Simulation summary

crystal & space group & case & functional & remark & A_iso(⁶⁹Ga) [MHz] & dipolar hyperfine coupling T(⁶⁹Ga) (A∥ = A_iso + 2T) [MHz] \\
\hline
zinc-blende GaAs & F-43m, no. 216 & Pt incorporated on the Ga sublattice (Pt(Ga)), charge -2, spin 1/2, about Cs symmetry, nucleus: Ga with 4 As at 2.42 to 2.47 Å, 3.89 Å from the atom with the most spin & r2SCAN on HSE06 geometries & the isotropic part lacks core polarization; in a test radical the isotropic part was over 25% off the all-electron value & 117 & 4.65 \\